DFT results

cubic Hf3TlN (Pm-3m, no. 221) / r2SCAN / calculated density: 14.13 g cm⁻³ / E_coh per atom: 5.84 eV atom⁻¹ / electronic DOS g(EF): 0.724 per eV per atom
orthorhombic Mn2CoGe3 (Cmmm, no. 65) / r2SCAN / calculated density: 7.24 g cm⁻³ / energy above the lowest-energy combination of other phases: 88 meV atom⁻¹ / E_coh per atom: 3.88 eV atom⁻¹ / electronic DOS g(EF): 0.37 per eV per atom
Mg2CdWO6 (R3) / the study of doping limits (r²SCAN, against HSE06's band edges) / n-type doping limit (E_CBM − EF): 0.73 eV
(10-1)-oriented triclinic Y16Mo15SbO48 surface (P-1, no. 2) / r²SCAN+U (remark: may be polar) / surface energy σ: 1.49 J/m2